Computed values

| Formula | Space group | expt. | Method | Remark | Result |
|---|---|---|---|---|---|
| MnRh3GaSi | No. 156 | - | r2SCAN | - | largest atomic moment 3.90 μB; magnetisation 0.72 T; size of the spin polarisation at Fermi level 42 %; lead of parallel spins over the best other order 23 meV per magnetic atom |
| CuMn2O4 | No. 91 | - | r2SCAN+U | - | largest atomic moment 3.43 μB; size of the spin polarisation at Fermi level 100 %; lead of parallel spins over the best other order 26 meV per magnetic atom |
| CeBiHf6Si8O32 | No. 82 | - | r2SCAN | the magnetic order is undecided | largest atomic moment 0.08 μB; magnetisation 0.01 T; lead of parallel spins over the best other order 1 meV per magnetic atom |
| cubic perovskite BaCrO3 | Pm-3m | - | r2SCAN | - | largest atomic moment 1.68 μB; magnetisation 0.00 T; size of the spin polarisation at Fermi level 0.00 %; lead of parallel spins over the best other order -31 meV per magnetic atom |
| La2NbVO6 | P21/c | - | r2SCAN | - | largest atomic moment 1.98 μB; magnetisation 0.18 T; lead of parallel spins over the best other order 17 meV per magnetic atom |
| YFe4P2 | P42/mnm | - | r2SCAN | - | largest atomic moment 2.70 μB; magnetisation 1.24 T; size of the spin polarisation at Fermi level 67 %; lead of parallel spins over the best other order 44 meV per magnetic atom |
| kagome FeSn | P6/mmm | ordered moment = 1.55 μB (for Fe, 4.2 K) | r2SCAN | - | largest atomic moment 2.60 μB; magnetisation 0.76 T; size of the spin polarisation at Fermi level 7 %; lead of parallel spins over the best other order 13 meV per magnetic atom |
| Co4GaGeAs2 | No. 6 | - | r2SCAN+rVV10 | - | largest atomic moment 1.00 μB; magnetisation 0.00 T; size of the spin polarisation at Fermi level 0.00 % |
| FeNiSn | Cmcm | - | r2SCAN | - | largest atomic moment 2.94 μB; magnetisation 0.00 T; size of the spin polarisation at Fermi level 0.00 %; lead of parallel spins over the best other order -77 meV per magnetic atom |
| TiTa5Re10N24 | No. 5 | - | r2SCAN | the magnetic order is undecided | largest atomic moment 0.22 μB; magnetisation 0.04 T; size of the spin polarisation at Fermi level 34 % |
| Nb3CN4 | P42/n | - | r2SCAN | the magnetic order is undecided | largest atomic moment 0.35 μB; magnetisation 0.10 T; size of the spin polarisation at Fermi level 30 %; lead of parallel spins over the best other order 2 meV per magnetic atom |
| CsMn3WSi8O24 | No. 3 | - | r2SCAN | the magnetic order is undecided | largest atomic moment 4.08 μB; magnetisation 0.09 T; lead of parallel spins over the best other order -60 meV per magnetic atom |
| Sc6Nb2C7 | Fm-3m | - | r2SCAN | - | largest atomic moment 0.03 μB; magnetisation 0.05 T; size of the spin polarisation at Fermi level 52 % |
| TiMnSn4 | No. 180 | - | r2SCAN | - | largest atomic moment 3.66 μB; magnetisation 0.27 T; size of the spin polarisation at Fermi level 12 %; lead of parallel spins over the best other order 46 meV per magnetic atom |
| Ta11CrGe24 | No. 21 | - | PBEsol | - | largest atomic moment 0.94 μB; magnetisation 0.00 T; size of the spin polarisation at Fermi level 0.00 %; lead of parallel spins over the best other order -5 meV per magnetic atom |
| Pb2RuIrO7 | No. 74 | - | r2SCAN | - | largest atomic moment 0.80 μB; magnetisation 0.00 T; size of the spin polarisation at Fermi level 0.00 %; lead of parallel spins over the best other order -9 meV per magnetic atom |
| BaTcO3 | No. 221 | - | r2SCAN | - | largest atomic moment 1.50 μB; magnetisation 0.00 T; lead of parallel spins over the best other order -412 meV per magnetic atom |
| FePd | No. 10 | FePd (CuAuI type, P4/mmm): ordered moment = 2.85 μB (for Fe); FePd (L1_0, P4/mmm): saturation magnetisation = 1.37 T (298 K) | r2SCAN | - | largest atomic moment 3.28 μB; magnetisation 1.45 T; size of the spin polarisation at Fermi level 59 %; lead of parallel spins over the best other order 49 meV per magnetic atom |
| Ni3Pt13Cu2 | No. 157 | - | r2SCAN | - | largest atomic moment 1.09 μB; magnetisation 0.18 T; size of the spin polarisation at Fermi level 3 %; lead of parallel spins over the best other order 8 meV per magnetic atom |
| Sc3FeC4 | No. 71 | - | r2SCAN | - | largest atomic moment 2.26 μB; magnetisation 0.06 T; size of the spin polarisation at Fermi level 4 %; lead of parallel spins over the best other order -42 meV per magnetic atom |
| CaGdLuO4 | No. 74 | - | r2SCAN | - | largest atomic moment 6.85 μB; magnetisation 0.00 T; lead of parallel spins over the best other order -2 meV per magnetic atom |
| YCu31O48 | No. 146 | - | r2SCAN+U | - | largest atomic moment 0.90 μB; magnetisation 0.03 T |
| L12 Fe3Ga | - | Fe3Ga (Fm-3m): ordered moment = 2.18 μB (for Fe, 298 K, site D) | r2SCAN | - | largest atomic moment 2.60 μB; magnetisation 1.76 T; size of the spin polarisation at Fermi level 48 %; lead of parallel spins over the best other order 155 meV per magnetic atom |
| Ca8Cr7VO32 | No. 23 | - | r2SCAN+U | the magnetic order is undecided | largest atomic moment 0.21 μB; magnetisation 0.02 T; lead of parallel spins over the best other order 0.0 meV per magnetic atom |